Formula & Symmetry & System & Functional & Remark & γ_surf [J m⁻²] & expt. \\
\hline
Al4GeO8 & C2/m & (001) surface, 7.6 Å film & PBEsol & - & 1.51 & - \\
YScO₃ & R3c & (11-20) surface plane, 8.3 Å thick layer & LDA & doubtful: it includes the strain energy of another functional's geometry & 1.55 & - \\
In₆PSb₅ & P-3m1 & (10-10) surface plane, 3.7 Å thick layer & PET-OMAD-S (machine-learned potential) & - & 0.44 & - \\
Si₃C₂Ge & Imm2 & (100) surface plane, 6.5 Å thick layer & MACE-MPA-0 (machine-learned potential) & - & 1.33 & - \\
Mg2STe & Cm & (010) surface, 4.3 Å film & PBE & - & 0.29 & - \\
perovskite NaMgF₃ & Pnma & (001) surface plane, 10.7 Å thick layer & PBEsol+D3(BJ) & doubtful: it includes the strain energy of another functional's geometry & 0.93 & - \\
HfZrTi2N4 & R-3m & (11-20) surface, 7.8 Å film & PBE & - & 2.61 & - \\
Cr₂SbTe & P-6m2 & (11-20) surface plane, 8.0 Å thick layer & MACE-MPA-0 (machine-learned potential) & - & 0.66 & - \\
KBiS₂ & R-3m & (10-10) surface plane, 10.8 Å thick layer & r2SCAN & - & 0.62 & - \\
zinc-blende GaP & F-43m & (110) surface, 7.7 Å film & PBE+D3(BJ) & - & 1.00 & surface energy = 0.94 J/m² ((110) face, fracture energy, fracture experiments) \\
TaSiC2 & P63mc & (10-10) surface, 13.9 Å film & PET-OMat-S (machine-learned potential) & - & 1.49 & - \\
NaN₃ & C2/m & (100) surface plane, 11.8 Å thick layer & MACE-MPA-0 (machine-learned potential) & doubtful & 0.28 & - \\
YNbO4 & P2/c & (001) surface, 5.3 Å film & LDA & doubtful: it includes the strain energy of another functional's geometry & 1.29 & - \\
α-WSi₂ & - & (100) surface plane, 6.5 Å thick layer & PET-OMAD-S (machine-learned potential) & - & 2.84 & - \\
AlAs & - & (110) surface plane, 6.1 Å thick layer & PW91 & doubtful: it includes the strain energy of another functional's geometry & 0.77 & - \\
Cu₂ClI & Pmc2₁ & (010) surface plane, 21.0 Å thick layer & PBE & - & 0.04 & - \\